First-principles data

At the MACE-MPA-0 (machine-learned potential) level, ordered Ge₀.₂₅Si₀.₇₅O₂ in P321 shows an energy relative to the P3 order of -0.048 meV/atom.